formula & case & theory & ΔE_mix vs. isostructural 2D WMoTe₄ and 2D WMoSe₄ [meV/atom] \\
\hline
WMoTeSe3 & sheet & PET-MAD-S 1.6 (machine-learned potential) & 13.02 \\
ordered W₀.₅Mo₀.₅Te₁.₅Se₀.₅ & isolated sheet & PET-OMAD-S (machine-learned potential) & -17.19 \\